Simulation summary

## β-Si₃N₄, lanthanum hopping between interstitial positions, charge state +3
r2SCAN results
migration barrier (along [0 0 1]): 0.26 eV

## W₂SeS₃ (space group Pm), point defect V_W, site 1b at 0.49 0.5 1.0, in the growth that favours it most
r2SCAN+rVV10 with HSE06 band edges results
remark: further charges may be stable
formation energy with Fermi level at valence band top (charge -4): 8.65 eV

## BaNdGaO4 (space group P212121), Ga on Nd's site
r2SCAN with HSE06 band edges results
unpaired electrons outside 4f shells (charge +3): 1
unpaired electrons outside 4f shells (charge +2): 0.00
unpaired electrons outside 4f shells (charge +1): 1
unpaired electrons outside 4f shells (charge 0): 0.00
unpaired electrons outside 4f shells (charge -2): 0.00

## Mn2TiV3(PO4)6 (space group R3)
r2SCAN results
nearest neighbours (P–O): 1.51 Å
nearest neighbours (Ti–O): 1.87 Å
nearest neighbours (V–O): 1.90 Å
nearest neighbours (Mn–O): 2.20 Å